Computed values

| Formula | Space group | System | Method | Remark | Result |
|---|---|---|---|---|---|
| near-interface N-Si2 dangling bond in the Si₂N₂O/Si(001) system | - | 0.4 Å into the amorphous Si2N2O from interface 1 | r2SCAN | one site in one model; one charge is only metastable; the defect moves or rebonds away from this site; a nearby site is lower; a lower state of another sort isn't counted; the same calculation in HSE06 missed its lab check | trap energy ET − EV for the 0/-1 transition, referenced to the Si valence band 1.33 eV |
| amorphous HfO₂ surface with an OH density of 6.7 nm⁻² | - | reaction O-H* + HfCp2Cl2 → O-Hf(C5H5)2Cl* + HCl (HfCp2Cl2 = dichlorobis(cyclopentadienyl)hafnium) at a full inhibitor layer of (dimethylamino)trimethylsilane (bound by SiMe3(NMe2) + H* → SiC3H9* + C2H7N; 2.5 per nm²), less one molecule per cell,, 1.19 nm² cell, gas at 10 Pa | transition-state theory on r2SCAN+rVV10 | not checked against measurements; from a constrained structure, not a true saddle; one patch of a glass that a learned potential made; with estimated vibrations | log₁₀ of the net reaction rate per surface site (s⁻¹) at 150 °C, side reactions ignored -5.3; log₁₀ of the net reaction rate per surface site (s⁻¹) at 250 °C, side reactions ignored -4.4; log₁₀ of the net reaction rate per surface site (s⁻¹) at 350 °C, side reactions ignored -3.7 |
| Ti-doped m-Hf₀.₅Zr₀.₅O₂ (P21/c), 18.8 cat% Ti | - | stress-free, one quasi-random Hf13Zr13Ti6O64 cell | r2SCAN+rVV10 | not checked against measurements | average ion-clamped dielectric constant ε∞ 5.06 |
| aluminum nitride (AlN) | - | aluminum-site zirconium, charge +1 | PBEsol | - | Zr self-force constant along the softest principal axis 24.3 eV/Å²; on-site IFC of Zr (intermediate axis) 31.1 eV/Å²; on-site IFC of Zr (stiffest axis) 31.1 eV/Å² |
| clean Ru(0001) surface | - | reaction AlMe3 → AlMe2* + Me* (AlMe3 = trimethylaluminium) at a full inhibitor layer of butanethiol (bound by BuSH → C4H9S* + ½ H2; 5.7 per nm²), less one molecule per cell,, 1.57 nm² cell | rev-vdW-DF2//r2SCAN+rVV10 | not checked against measurements | final-state energy with products adsorbed, relative to reactants at infinite separation -0.90 eV |
| reaction Al(N(CH3)2)* + H* → Al* + HN(CH3)2* on Al-terminated Al3Ta(110) | - | - | harmonic transition-state theory on rev-vdW-DF2 | this method missed its lab check on barriers; a lower minimum lies just before the saddle | log10 of the forward rate constant in site⁻¹ s⁻¹ at 200 °C and unit coverages 3.9; log10 of the forward rate constant in site⁻¹ s⁻¹ at 300 °C and unit coverages 5.7; log10 of the forward rate constant in site⁻¹ s⁻¹ at 400 °C and unit coverages 7.0 |
| gaseous GeCl3(SMe)⁻ | - | doublet, anion of: trichloro(methanethiolato)germane | ωB97X-D3(BJ) | - | Ge partial atomic charge (Hirshfeld) 0.21 e; lowest Cl Hirshfeld atomic charge -0.35 e; most positive Hirshfeld charge on a single Cl atom -0.27 e; Hirshfeld charge on the methanethiolato ligand -0.23 e; Hirshfeld Nα − Nβ for the Ge atom 0.42; minimum Cl atomic spin population (Hirshfeld) 0.07 |
| amorphous InGaZnO4 of low density (5.24 g/cm³) | - | O atom (bonded to 1 In and 2 Ga at 1.83 to 2.20 Å), defect-free, quenched sample 3 | r2SCAN | such values missed their lab check; a learned potential made the glass | ¹⁷O QCC (C_Q) 6.42 MHz; EFG asymmetry parameter η 0.65 |
| otherwise uncovered silicon (001) surface with 2×1 periodicity | - | reaction SiH2* → Si* + H2(g) (elimination from an adsorbed fragment; the group's H leaves with one of its own H atoms) bridging neighbouring atoms of two dimers in one row (Si and Si), 2.36 nm² cell | r2SCAN+rVV10 | the reference surface relaxed to a lower form | ZPE correction to the barrier -0.12 eV; zero-point vibrational energy (ZPVE) correction to the reaction energy for forming the separated products -0.15 eV |
| α-Ga₂O₃ | R-3c | hydrogen at an interstitial site, charge +1, no free-carrier scattering, averaged over directions | r2SCAN + T-matrix and Boltzmann transport | this method missed its lab check on dopants that give free carriers; the defect's scattering is probably a little low | κL at 300 K with 1 × 10¹⁷ defects/cm³ 16.3 W m-1 K-1; κ_lat(300 K) at a defect concentration of 1×10¹⁸ cm⁻³ 16.3 W m-1 K-1; lattice heat conductivity for 1 × 10¹⁹ defects per cubic centimeter at 300 K 16.2 W m-1 K-1; κ_latt(300 K) at a defect concentration of 1×10²⁰ cm⁻³ 15.3 W m-1 K-1; phonon thermal conductivity at 300 K and a defect density of 1 × 10²¹ cm⁻³ 11.2 W m-1 K-1 |
| gaseous MoSF2 | - | name: difluorosulfidomolybdenum | binary-encounter-Bethe (BEB) theory on Hartree-Fock orbitals with an ωB97M-V threshold | not checked against measurements; Hartree-Fock's electronic state may differ from DFT's | Maxwellian EII rate coefficient at kT_e = 2 eV 1.6e-16 m³/s; Maxwellian EII rate coefficient at kT_e = 3 eV 1.4e-15 m³/s; Maxwellian EII rate coefficient at kT_e = 5 eV 9.9e-15 m³/s; Maxwellian EII rate coefficient at kT_e = 10 eV 5.5e-14 m³/s |
| Mg-doped stepped Ir(211) (one dopant atom on the Ir site 0.7 Å below the surface) | - | - | rev-vdW-DF2 | - | Mg height above the topmost atoms of the clean surface -0.15 Å; shift of Mg from its lattice site 0.62 Å; closest magnesium–iridium contact distance 2.73 Å; Bader charge on Mg 1.50 e; greatest distance moved by a host atom 0.07 Å |
| NiI₂ adsorbed on the Ni/Si-terminated NiSi(111) surface | - | - | detailed balance with unit sticking on optB88-vdW//rev-vdW-DF2 | the same calculation in rev-vdW-DF2 missed its lab check on binding energies; some starts fell apart, so it may be short-lived | base-10 logarithm of the desorption rate constant in s⁻¹ at 200 °C -26.6; base-10 logarithm of the desorption rate constant in s⁻¹ at 300 °C -19.0; base-10 logarithm of the desorption rate constant in s⁻¹ at 400 °C -13.6 |
| rutile-phase TiO₂ | - | (110) film at 0% biaxial strain, space group P42/mnm, the ideal rutile cell's axes a ≤ b, single domain at 0 K and fixed strain | r2SCAN+rVV10 with PBEsol's Born charges and ε∞ | this method missed its lab check; undoped rutile TiO2 comes out much too soft | mean static relative permittivity 326; out-of-plane static dielectric constant 271; εs along a 271; b-axis static dielectric constant 271; total (ionic + electronic) dielectric constant in the c direction 436 |
| gaseous CuCl(PH3) | - | name: chloro(phosphine)copper | binary-encounter-Bethe (BEB) theory on Hartree-Fock orbitals with an ωB97M-V threshold | not checked against measurements; Hartree-Fock's electronic state may differ from DFT's | maximum total electron-impact ionization cross section 10.4 Å²; electron energy at which the ionization cross section peaks 80 eV |
| gaseous Zn2(S2CNEt2)2(Et)2 in the saturated vapor over solid Zn2(S2CNEt2)2(Et)2 | - | molecular crystal, space group P21/c, 2 formula units per primitive cell | r2SCAN+rVV10//rev-vdW-DF2 | the same calculation in rev-vdW-DF2 missed its lab check on differences between like compounds; melting and decomposition are ignored | mole fraction in the saturated vapor at a total pressure of 1 Torr 0.00016 |
| P at the Σ3 (110) twist grain boundary in bcc Mo | - | substituting for Mo, 2.37 solute atoms per nm² | PBEsol + Landauer transport | the same calculation in r2SCAN missed its lab check on pure metals' clean boundaries; the solute changed the boundary's structure; may not be converged | ΔRA relative to the clean boundary 0.165 fΩ m²; ASR (area-specific resistance) 0.906 fΩ m²; average probability of electron reflection 52.0 %; G/A (Landauer) 0.5744 ×10¹⁵ S/m² |
| hexagonal Co | P6₃/mmc | under a constant hydrostatic pressure of 8 GPa | r2SCAN | - | length of lattice vector a 2.444 Å; cell parameter along the c axis 3.969 Å |
| MoOCl⁺ + O + 2e⁻ channel in electron ionization of gaseous MoO₂Cl | - | - | CCSD(T)//ωB97X-D3(BJ) | not checked against measurements; some of this molecule's thresholds have a large triples correction | 0 K thermochemical threshold energy 14.67 eV |
| SiCH₃ adsorbed on the Cu (111) facet | - | - | rev-vdW-DF2 | - | nearest-neighbour Si_ads–Cu_surf distance 2.26 Å; intramolecular C–H bond length of the adsorbed species 1.10 Å; intramolecular C–Si bond length of the adsorbed species 1.88 Å |
| amorphous multicomponent oxide with In, Ga and Zn cations in a mole ratio of 1:1:4 | - | O atom (bonded to 4 Zn; 3.87 Å from the defect) at interstitial H (charge -1; as H on metal; nearest metals Ga at 1.6 Å, Zn at 2.6 Å, Zn at 2.9 Å, Zn at 3.0 Å and Zn at 3.0 Å) | r2SCAN | not checked against measurements; a learned potential made the glass; usually not the lowest form at this charge; without the cell's charged background, about 0.2 eV higher per unit of positive charge; with the core hole its sign may differ | O 1s binding energy shift in the initial-state approximation, relative to the O mean in the pristine film 0.10 eV; initial-state O 1s core-level shift (CLS) from the same atom's binding energy in the pristine structure 0.00 eV |
| chlorine interstitial (Cl_i) in a-In-Ga-Zn-O with In:Ga:Zn = 1:3:2 | - | at a site where it rests at charge -1 as a chloride ion, with Cl bonded to Ga at 2.42 Å, In at 2.70 Å, Zn at 2.78 Å, Fermi level at the conduction band minimum, against ½Cl2 | HSE06 | a learned potential made the glass; not checked against measurements; one site in one model | formation energy at charge -1 -0.99 eV |
| removal of OAc from gaseous Fe(OAc)₂ to leave Fe(OAc) | - | - | PBE0-D3(BJ)//ωB97X-D3(BJ) | not checked against measurements; a ground state's spin is unsure | ΔE_diss(0 K) 4.67 eV |
| amorphous SiO₂ with one OH group per six Si atoms (Si₃₆O₇₅H₆ model) | - | reaction Si-OH + HCl → Si-Cl + H2O of one molecule with one Si-OH bond, at one 1.62 Å bond picked for a low transition state, with the attacked Si bonded to 4 O, and the leaving O to 1 H and 1 Si at an angle of 118° to the bond | transition-state theory on r2SCAN+rVV10 | not checked against measurements; the glass is a bond-switching model; rough, as the saddle's unstable mode wasn't resolved; a higher saddle may lie on the way; no tunnelling or back reaction | log10 of the attempt frequency in s⁻¹ at 900 °C, including the zero-point energy factor 10.7 |
| SiO₂ on (001)-oriented Si | - | mean line of the regular Si atoms inside the amorphous SiO2 in a stack | PBEsol ΔSCF on HSE06 geometries | one small model of the interface; the frozen core made Si's shifts 12% too large in test molecules; includes this model's interface dipole | Si 2p BE shift (reference: mean Si⁰ peak position inside the Si layer) 3.82 eV |
| 4-formula-unit SrTiO₃ perovskite supercell with 3 Ba substituted for Sr | - | lowest arrangement found, (001) film at +3% biaxial strain, space group Pmm2 | DD-PBE0 on r2SCAN+rVV10 geometries | not checked against measurements; for one orientation of the dopants | calculated energy gap 4.00 eV |
| gallium phosphide (GaP) | - | oxygen at an interstitial site, charge -2, no free-carrier scattering, 1e20 defects/cm³ | r2SCAN + T-matrix and Boltzmann transport | this method missed its lab check on dopants that give free carriers; the defect's scattering is probably a little low | defect contribution to the mean phonon scattering rate at 0.5 THz 0.023 ns⁻¹; defect contribution to the mean phonon scattering rate at 1 THz 0.42 ns⁻¹; defect contribution to the mean phonon scattering rate at 1.5 THz 2.9 ns⁻¹; defect contribution to the mean phonon scattering rate at 2 THz 18 ns⁻¹; defect contribution to the mean phonon scattering rate at 3 THz 90 ns⁻¹ |
| OSG (SiCOH) with two methyl groups per three Si atoms (modeled as Si₂₇C₁₈O₄₅H₅₄) | - | one H2O molecule, at one cell's lowest site, centred 2.92 Å from the nearest atom of the undisturbed glass, closest contact H to O 2.07 Å | r2SCAN on r2SCAN+rVV10 geometries | not checked against measurements; the glass is a bond-switching model | solution energy (relative to the free gas, negative if bound) -0.30 eV |
| V_O at the 180° (010) DW in polar o-phase Hf₀.₅Zr₀.₅O₂ (Pca2_1) | - | with the tetragonal pattern reversed and the polar layers in register, which is locally Pbca, cations ordered in planes that alternate along c, charge 0, defect at (0.25, 0.25, 0.25) of the non-polar parent's cell, 4-fold O site, one defect per 53 Å² of wall, wall moving with oxygen crossing the cation plane | HSE06 on r2SCAN+rVV10 geometries | not checked against measurements | energy barrier for the DW to step through the point defect, easy direction of motion 0.894 eV; Ea for the wall step through the defect, harder direction 0.894 eV; overall energy barrier for the domain wall to pass the defect, easier direction 0.894 eV; overall activation energy for the domain wall to cross the defect, harder direction 0.894 eV; ΔE‡ for motion of the undefected domain wall, same area of wall 0.849 eV |
| orthorhombic intermetallic ZrAu₃ | Pmmn | r2SCAN structure, axes a < c < b | r2SCAN | - | ballistic conductance per unit area across the (001) plane 0.402 ×10¹⁵ S/m²; ballistic conductance per unit area across the (100) plane 0.477 ×10¹⁵ S/m²; ballistic conductance per unit area across the (010) plane 0.705 ×10¹⁵ S/m²; ballistic conductance per unit area across the (110) plane 0.549 ×10¹⁵ S/m²; ballistic conductance per unit area across the (101) plane 0.472 ×10¹⁵ S/m²; ballistic conductance per unit area across the (011) plane 0.557 ×10¹⁵ S/m² |
| C49 ZrSi₂ | - | - | PBEsol | not checked against measurements | total EPC strength λ 0.198; transport electron-phonon coupling constant λtr along a 0.193; electron–phonon transport coupling parameter λtr for current along b 0.200; λtr,c 0.191; logarithmic mean phonon energy, ω_log 27.7 meV |
| CH3CH2O adsorbed on W(110) | - | - | rev-vdW-DF2 | - | nearest-neighbour O_ads–W_surf distance 2.12 Å; intramolecular C–H bond length of the adsorbed species 1.10 Å; intramolecular C–C bond length of the adsorbed species 1.51 Å; intramolecular C–O bond length of the adsorbed species 1.47 Å |